Simulation summary

PBE+D3(BJ) gives BiSb3SeTe5 (No. 8) a volume of 31 Å³/atom.
PBEsol+D3(BJ) predicts that SnGeO4 (No. 47) has a volume of 11 Å³/atom.